[RPBE] NbHfC2(10-14) surface [R-3m] (remark: on (10−14), N next to Hf, H to C): energy of NH3's fragments side by side in RPBE = 0.01 eV
[a hydrogen-like model (on r2SCAN's band mass)] cubic GaAs, Na_i (remark: a hydrogen-like estimate): defect's donor level by DD-RSH-CAM, below the conduction-band bottom = 0.01 eV, defect's deepest level by DD-RSH-CAM, from the nearer band edge = 0.01 eV